Formula & System & Theory & Remark & Result \\
\hline
hexagonal InN (P63mc) in which O substitutes for 2.78% of the N (dopant concentration 8.9×10²⁰ cm⁻³) & periodic charge-neutral doping, pristine r2SCAN lattice constants, SOC not included & HSE06 on r²SCAN geometries & this method missed its lab check & optical effective mass along c (undoped host with as many electrons in rigid bands) 0.361 m_e; optical effective mass perpendicular to c (undoped host with as many electrons in rigid bands) 0.396 m_e \\
ZnO (P63mc) at a doping level of 2.6×10²¹ cm⁻³ (6.25% substitution of Zn by Bi) & periodic charge-neutral doping, pristine r2SCAN lattice constants, SOC not included & LAK on r²SCAN geometries & the same calculation in HSE06 missed its lab check & optical effective mass along c (undoped host with as many electrons in rigid bands) 0.567 m_e; optical effective mass perpendicular to c (undoped host with as many electrons in rigid bands) 0.586 m_e \\
wurtzite CdSe (P63mc) with I on 6.25% of the Se sites (1.1×10²¹ cm⁻³) & periodic array of neutral dopants, at the undoped r2SCAN+rVV10 lattice, no spin-orbit coupling & TASK on r²SCAN geometries & the same calculation in HSE06 missed its lab check & optical effective mass along c (undoped host with as many electrons in rigid bands) 0.441 m_e; optical effective mass perpendicular to c (undoped host with as many electrons in rigid bands) 0.492 m_e \\
InAlP2 in the P-4m2 structure with 3.12% substitution of Al by Be (3.4×10²⁰ cm⁻³) & ordered alloy, neutral dopants in a periodic supercell, undoped r2SCAN lattice parameters, without SOC & r2SCAN & the same calculation in HSE06 missed its lab check & optical effective mass along c (undoped host with as many holes in rigid bands) 0.715 m_e; optical effective mass perpendicular to c (undoped host with as many holes in rigid bands) 0.541 m_e \\